{"compound": "Sc5Si2Te", "space_group": "Fmmm, #69", "method": "PBEsol", "electronic DOS in a window of about ±0.4 eV centered on the Fermi energy [states/eV per atom]": 1.256}
{"compound": "Y8C4Bi", "space_group": "C2/m", "method": "PBEsol", "electronic DOS in a window of about ±0.4 eV centered on the Fermi energy [states/eV per atom]": 0.732, "modulus of rigidity (Hill average) [GPa]": 31.28, "E_VRH [GPa]": 81.92, "Voigt-Reuss-Hill Poisson ratio ν_VRH": 0.310, "longitudinal wave velocity of the polycrystalline aggregate [km/s]": 4.426, "vt (polycrystal) [km/s]": 2.324}
{"compound": "Ti5NbAl2C4", "space_group": "P-3m1, #164", "system": "lead replacing aluminum, dopant: Pb, 25%", "method": "r²SCAN", "electronic DOS in a window of about ±0.4 eV centered on the Fermi energy [states/eV per atom]": 0.326}
{"compound": "RuFeP2", "space_group": "Pmc21", "system": "Mn substituting for Fe, 1 in 8", "method": "PBEsol", "electronic DOS in a window of about ±0.4 eV centered on the Fermi energy [states/eV per atom]": 0.462, "spin polarisation in the vicinity of the Fermi level [%]": -11.76, "total spin moment per cell [μB]": 1.83, "largest atomic spin magnetic moment [μB]": 0.533}
{"compound": "Ti3Ni3Ge2Si", "space_group": "P-62m", "system": "neutral Si-on-Ge antisite, 27-atom cell", "method": "r²SCAN", "electronic DOS in a window of about ±0.4 eV centered on the Fermi energy [states/eV per atom]": 0.648}
{"compound": "In8Te3Se2S3", "space_group": "Cm, #8", "system": "neutral indium-on-tellurium antisite (site 1 of 3), 48-atom simulation cell", "method": "PBEsol", "electronic DOS in a window of about ±0.4 eV centered on the Fermi energy [states/eV per atom]": 0.392}
{"compound": "Ba2LaHfO6", "space_group": "C2/m", "system": "Nb substituting for Hf, 1 in 4", "method": "r²SCAN", "electronic DOS in a window of about ±0.4 eV centered on the Fermi energy [states/eV per atom]": 0.807}
{"compound": "AcMoGeO6", "space_group": "P312, #149", "system": "neutral interstitial molybdenum, 27-atom simulation cell", "method": "TM", "electronic DOS in a window of about ±0.4 eV centered on the Fermi energy [states/eV per atom]": 0.345, "spin polarisation in the vicinity of the Fermi level [%]": 17.34, "total spin moment per cell [μB]": 5.872, "largest atomic spin magnetic moment [μB]": 1.345}
{"compound": "Rh2AsBi", "space_group": "P2_1/c, #14", "method": "rev-vdW-DF2", "electronic DOS in a window of about ±0.4 eV centered on the Fermi energy [states/eV per atom]": 0.557}
{"compound": "YScCTe", "space_group": "P6_3mc, #186", "system": "neutral interstitial carbon, 32-atom simulation cell", "method": "AM05", "electronic DOS in a window of about ±0.4 eV centered on the Fermi energy [states/eV per atom]": 0.287}
{"compound": "Y8PSe4S3", "space_group": "R-3m, #166", "system": "neutral yttrium vacancy (next to 3 S and 3 Se), 32-atom simulation cell", "method": "PBEsol", "electronic DOS in a window of about ±0.4 eV centered on the Fermi energy [states/eV per atom]": 0.352}
{"compound": "CrPd5P", "space_group": "P4/mmm, #123", "system": "neutral phosphorus-on-chromium antisite, 28-atom simulation cell", "method": "PBEsol+SOC", "electronic DOS in a window of about ±0.4 eV centered on the Fermi energy [states/eV per atom]": 0.615, "total spin moment per cell [μB]": 11.18, "largest atomic spin magnetic moment [μB]": 3.300, "largest orbital moment magnitude on any atom [μB]": 0.023}